First-principles data

IrCuS4 (P2/m); DFT (PBEsol); compression modulus 61 GPa
GaAl2B2As5 (R3m, No. 160); PET-MAD-S 1.6 (machine-learned potential); compression modulus 86 GPa
Pb3Mg2S4Se (R3m, No. 160); MACE-MPA-0+D3(BJ) (machine-learned potential); compression modulus 61 GPa
SrCaIr2O6 (C2/m, No. 12); DFT (r2SCAN); compression modulus 174 GPa
Ag12Al5Sn (P-62m, No. 189); MACE-MPA-0 (machine-learned potential); compression modulus 83 GPa
AgInSe2 (silver indium diselenide) (P4_2/m, No. 84); DFT (r2SCAN); compression modulus 8 GPa; vs experimental value: AgInSe2 (chalcopyrite, I-42d): bulk modulus = 42 GPa
LaYNi4Ga2 (P-6m2); DFT (PBEsol); compression modulus 95 GPa
Rb2NaBi (P6_3/mmc, No. 194); PET-MAD-S 1.6 (machine-learned potential); compression modulus 11 GPa
CaZnSb2 (I4/mmm, No. 139); PET-OMAD-S (machine-learned potential); compression modulus 45 GPa
InGa2Al3Sb6 (R3); PET-MAD-S 1.6+D3(BJ) (machine-learned potential); compression modulus 50 GPa
LaTaO4 (I41/amd); DFT (PBEsol); compression modulus 118 GPa
Y5ScPt3Pd3 (Imm2); MACE-MPA-0 (machine-learned potential); compression modulus 97 GPa
Y2Pd6Al (C2/m, No. 12); MACE-MPA-0 (machine-learned potential); compression modulus 109 GPa
Co5Ni7 (Cmmm); EAM (force field); compression modulus 179 GPa
Mg2In2Se3Te2 (P-3m1, No. 164); PET-OMat-S+D3(BJ) (machine-learned potential); compression modulus 36 GPa
V5Ga4 (I4/mmm, No. 139); PET-OMat-S (machine-learned potential); compression modulus 127 GPa
NiPtSi2 (Pmc21), on the lattice of IrPtSi2; DFT (PBEsol); compression modulus 122 GPa
Nb2NiSb (P2_1/m, No. 11), constrained to the Nb2NiAs lattice; PET-OMat-S (machine-learned potential); compression modulus 252 GPa
MgY2SiO6 (R-3, No. 148); MACE-MPA-0 (machine-learned potential); compression modulus 150 GPa
WMo4Si3 (I4/mcm, No. 140); PET-MAD-S 1.6 (machine-learned potential); compression modulus 227 GPa
ScHfNi4Si2 (Amm2, No. 38); DFT (r2SCAN); compression modulus 172 GPa
Ti2Sn3S6Se4 (P3m1, No. 156); PET-OMat-S+D3(BJ) (machine-learned potential); compression modulus 38 GPa
Co8Pt3 (C2/m); SevenNet-0 (machine-learned potential); compression modulus 182 GPa
Ti2Se (P6_3/mmc, No. 194), constrained to the Hf2Se lattice; DFT (PBEsol); compression modulus 51 GPa